Simulation summary

β-CSi, Mn interstitial, charge state +2, 5 unpaired electrons, free-carrier scattering neglected, defect concentration 1 × 10²⁰ cm⁻³ by PBEsol (partly with r2SCAN force constants) + T-matrix and Boltzmann transport (remark: the same calculation in r2SCAN missed its lab check on dopants that give free carriers; the defect's scattering is probably a little low; leaves out scattering by the defect's spin or reorientation; may not be converged in the phonon mesh) => phonon thermal conductivity degradation (T = 300 K) 57 %, Δ(1/κ) at 300 K 2.7 m K/kW